Calculated properties

Compound, Symmetry, System, Theory, Remark, Isotropic hyperfine coupling constant of ¹⁷⁷Hf [MHz], ¹⁷⁷Hf dipolar HFC A_dip (A∥ = A_iso + 2A_dip) [MHz]
polar orthorhombic HfO2, "Pca21, #29", "Lu_{Hf}, charge 0, spin 1/2, about C1 symmetry, nucleus: Hf with 7 O at 2.09 to 2.22 Å, 2.12 Å from the atom with the most spin", PBEsol on HSE06 geometries, "a lower, rearranged state exists; the defect's images may have set the spin's place; the electron may be partly the host's own; the isotropic part lacks core polarization", -12.2, -0.31